DFT results

r²SCAN on HSE06 geometries gives the Zn-N pair (Zn_In–N_O) in cubic indium(III) oxide (charge -1, spin 1/2, on the In site with 6 O at a mean 2.19 Å, about C1 symmetry, nucleus: In with 5 O at 2.15 to 2.28 Å and 1 N at 2.16 Å, 2.16 Å from the atom with the most spin) (remark: the isotropic part lacks core polarization) a Fermi contact hyperfine parameter a of ¹¹⁵In of -193 MHz and a b(¹¹⁵In) (A∥ = a + 2b) of -4.20 MHz. r²SCAN on HSE06 geometries gives N on O's site next to N on O's site in InGaZnO4 (P2/m) (Ga and Zn ordered in rows, charge +1, spin 1/2, on the O site with 2 Ga and 2 Zn at a mean 1.99 Å and the O site with 2 Ga and 2 Zn at a mean 1.99 Å, about C2h symmetry, nucleus: In with 6 O at 2.17 to 2.22 Å, 5.34 Å from the atom with the most spin, mean of 4 alike) (remark: the isotropic part lacks core polarization) a Fermi contact hyperfine parameter a of ¹¹⁵In of 2.22 MHz and a b(¹¹⁵In) (A∥ = a + 2b) of 0.22 MHz. HSE06 gives the vacancy-Si pair (Vac_In–Si_In) in zinc-blende indium(III) phosphide (charge -1, spin 1/2, about C1 symmetry, nucleus: In with 4 P at 2.54 to 2.61 Å, 2.55 Å from the atom with the most spin) (remark: the isotropic part lacks core polarization) a Fermi contact hyperfine parameter a of ¹¹⁵In of -107 MHz and a b(¹¹⁵In) (A∥ = a + 2b) of 3.17 MHz. PBEsol on HSE06 geometries predicts that In on Hf's site next to Nb on Hf's site in monoclinic HfO2 (P21/c) (charge +1, spin 1/2, about C1 symmetry, nucleus: In with 7 O at 2.09 to 2.34 Å, part of the defect, 2.21 Å from the atom with the most spin) (remark: the isotropic part lacks core polarization) has a Fermi contact hyperfine parameter a of ¹¹⁵In of -72.0 MHz and a b(¹¹⁵In) (A∥ = a + 2b) of -1.10 MHz.